Calculated properties

hydroxylated α-Al2O3(0001), with 15.3 bridging OH per nm², reaction O-H* + Cu(hfac)2 → O-Cu(hfac)* + Hhfac (first ligand exchange), 1.37 nm² cell by RPBE//r2SCAN+rVV10 (remark: not checked against measurements) → binding energy before reaction (negative if bound) 0.69 eV, E(separated products) − E(separated reactants) 1.35 eV, energy of reaction from isolated reactants to isolated products, at the best site identified 1.22 eV, ΔE_rxn from the separated reactants to the adsorbed products, prior to desorption 1.69 eV, desorption energy E_des (gaseous product) -0.34 eV
otherwise hydrogen-covered silicon (001)-(2×1) surface, reaction GeH3SiH3(g) → GeH3* + SiH3* (dissociative adsorption) at neighbouring atoms of two dimers in one row (bare Si and bare Si), 2.36 nm² slab cell by RPBE//r2SCAN+rVV10 (remark: not checked against measurements) → binding energy before reaction (negative if bound) 0.11 eV, ΔE_rxn from the separated reactants to the product, at the most favourable site found -2.08 eV
β-ZrF4(100) slab, ligand transfer F* + TiCl4 → Cl* + TiFCl3, which hands Cl to a top Zr atom (originally bonded to 6 F; already with 2 Cl in place of as many F), lateral cell area of 1.54 nm² by rev-vdW-DF2//r2SCAN+rVV10 (remark: not checked against measurements) → initial-state adsorption energy E_ads (negative values indicate binding) -0.49 eV
β-Si3N4(0001) functionalized with 6.0 NH2 and 6.0 NH per square nanometer, reaction N-H* + BEt3 → N-BEt2* + C2H6 (first ligand exchange), periodic cell with a 1.50 nm² cross section by RPBE//r2SCAN+rVV10 (remark: not checked against measurements) → initial-state adsorption energy ΔE_ads (negative if energetically favourable) 0.55 eV, net energy change from isolated reactants to isolated products -0.99 eV, energy of the adsorbed products relative to the separated reactants, prior to desorption -0.86 eV, desorption energy of the gaseous byproduct -0.13 eV
Ge(111) terminated with one H per outermost Ge atom, etch step (*Ge)GeI3 + I2(g) → *GeI + GeI4(g) (I2 breaking the last Ge-Ge back bond; once the site has reacted with 2 HI), lateral cell area of 1.25 nm² by r2SCAN+rVV10 (remark: not checked against measurements) → initial-state adsorption energy E_ads (negative values indicate binding) -0.58 eV, energy of reaction between the separated reactants and the separated products -1.11 eV
amorphous SiO2 with 4.1×10¹⁴ F atoms/cm², ligand transfer F* + HBr → Br* + HF, which hands Br to a top Si atom (originally bonded to 3 O and 1 F), lateral cell area of 1.45 nm² by rev-vdW-DF2//r2SCAN+rVV10 (remark: not checked against measurements; one patch of a glass that a learned potential made; the surface is metastable, as it has a lower form) → initial-state adsorption energy E_ads (negative values indicate binding) -0.27 eV, energy of reaction between the separated reactants and the separated products 0.60 eV, ΔE_rxn (separated reactants → adsorbed products, before desorption) 0.46 eV, desorption energy of the product molecule 0.14 eV
hydroxylated (001) surface of anatase TiO2, bearing 4.7 terminal OH groups per square nanometre, reaction (O)2Ti(OiPr)2* + H2O → (O)2Ti(OH)(OiPr)* + iPrOH (co-reactant's ligand exchange; following O-H* + Ti(OiPr)4 → O-Ti(OiPr)3* + iPrOH and then O-H* + O-Ti(OiPr)3* → (O)2Ti(OiPr)2* + iPrOH; the grafted Ti is bonded to two O of the surface), 1.28 nm² slab cell by HSE06-D3(BJ)//r2SCAN+rVV10 (remark: not checked against measurements) → binding energy before reaction (negative if bound) -0.57 eV, E(separated products) − E(separated reactants) 0.33 eV, ΔE_rxn from the separated reactants to the adsorbed products, prior to desorption -0.37 eV, desorption energy E_des (gaseous product) 0.70 eV
surface-fluorinated rutile-type SnO2(110) with an areal F density of 9.3 nm⁻², ligand transfer F* + HCl → Cl* + HF, which hands Cl to a top Sn atom (originally bonded to 5 O and 1 F), lateral cell area of 1.29 nm² by RPBE//r2SCAN+rVV10 (remark: not checked against measurements; sensitive to the slab's thickness) → initial-state adsorption energy E_ads (negative values indicate binding) 0.03 eV, energy of reaction between the separated reactants and the separated products -0.08 eV, ΔE_rxn (separated reactants → adsorbed products, before desorption) -0.05 eV, desorption energy of the product molecule -0.03 eV
clean (10-10) facet of wurtzite-structure ZnO, ligand transfer O* + POCl3 → O-POCl2* + Cl*, which hands Cl to a top Zn atom (originally bonded to 3 O), lateral cell area of 1.34 nm² by HSE06-D3(BJ)//r2SCAN+rVV10 (remark: not checked against measurements) → initial-state adsorption energy E_ads (negative values indicate binding) -1.15 eV, reaction energy with the separated reactants as the zero of energy -3.67 eV
bare monoclinic ZrO2(001), etch step Cl2(g) → Cl (on 1 O and 2 Zr) + Cl (on 1 Zr) (Cl2 breaking its Cl-Cl bond), 1.07 nm² cell by rev-vdW-DF2//r2SCAN+rVV10 (remark: not checked against measurements; the surface is metastable, as it has a lower form) → binding energy of the reactant to the surface (negative if bound) -0.71 eV
hydroxylated β-Ga2O3(010), with 5.8 terminal OH and 5.8 bridging OH per nm², reaction O-H* + Sn(iPr)(NMe2)3 → O-Sn(iPr)(NMe2)2* + HNMe2 (first ligand exchange), 1.37 nm² cell by HSE06-D3(BJ)//r2SCAN+rVV10 (remark: not checked against measurements) → binding energy before reaction (negative if bound) -1.36 eV, E(separated products) − E(separated reactants) -1.38 eV, energy of reaction from isolated reactants to isolated products, at the best site identified -1.39 eV, ΔE_rxn from the separated reactants to the adsorbed products, prior to desorption -1.62 eV, desorption energy E_des (gaseous product) 0.23 eV
clean AlN(11-20) surface, reaction AlCl3(g) → AlCl2* + Cl* (dissociative adsorption; AlCl2 goes to the N atom and Cl to the Al atom) at two bonded surface atoms (bare Al and bare N), periodic cell with a 1.07 nm² cross section by rev-vdW-DF2//r2SCAN+rVV10 (remark: not checked against measurements) → initial-state adsorption energy ΔE_ads (negative if energetically favourable) -3.56 eV, E_rxn of the product vs. separated reactants -2.37 eV
m-HfO2(001), clean surface, etch step PF3(g) → F (on 2 Hf) + PF2 (on 1 Hf and 1 O), with the surface's Hf-O parted (PF3 breaking its P-F bond), lateral cell area of 1.06 nm² by r2SCAN+rVV10 (remark: not checked against measurements; the surface is metastable, as it has a lower form) → initial-state adsorption energy E_ads (negative values indicate binding) -0.87 eV, reaction energy with the separated reactants as the zero of energy -3.26 eV
clean InP(110) surface, reaction As(CH3)3(g) → As(CH3)2* + CH3* (dissociative adsorption; As(CH3)2 goes to the P atom and CH3 to the In atom) at two bonded surface atoms (bare In and bare P), periodic cell with a 1.47 nm² cross section by rev-vdW-DF2//r2SCAN+rVV10 (remark: not checked against measurements) → initial-state adsorption energy ΔE_ads (negative if energetically favourable) -1.00 eV, E_rxn of the product vs. separated reactants -0.94 eV
(100) surface of Si0.5Ge0.5 in the 2×1 reconstruction with one F at each end of every dimer, etch step F2(g) → F (on a further Ge and a further Si) + F (on the site's neighbour Si), with the surface's Ge-Si parted (the first reaction of F2 near the Ge-Si back bond of (*Ge)(*Si)(*SiF)GeF), at a site with one Ge that starts bonded to F at 1.75, Si at 2.40, Si at 2.47 and Ge at 2.44 Å, 1.22 nm² cell by HSE06-D3(BJ)//r2SCAN+rVV10 (remark: not checked against measurements; one random arrangement of the alloy) → binding energy of the reactant to the surface (negative if bound) 0.00 eV, product energy minus the sum of the isolated reactant energies -6.37 eV
LiF(100) slab, ligand transfer F* + MoO2Cl2 → Cl* + MoO2FCl, which hands Cl to a top Li atom (originally bonded to 5 F), lateral cell area of 1.18 nm² by r2SCAN+rVV10 (remark: not checked against measurements) → initial-state adsorption energy E_ads (negative values indicate binding) -0.72 eV, energy of reaction between the separated reactants and the separated products 0.34 eV